Calculated properties

Compound & Space group & Case & Functional & Result \\
\hline
cubic F₄Ge & #217 & 2 GPa & HSE06+D3 & calculated bandgap energy 7.92 eV \\
tetragonal AuCo₂Sn & #123 & - & MACE-MPA-0 (machine-learned potential) & arithmetic mean of the Voigt and Reuss shear moduli 45.17 GPa; Young's modulus (Voigt–Reuss–Hill average) 121.6 GPa; elastic tensor component C11 209.9 GPa; elastic tensor component C12 85.95 GPa; elastic tensor component C13 120.8 GPa; elastic tensor component C33 132.1 GPa \\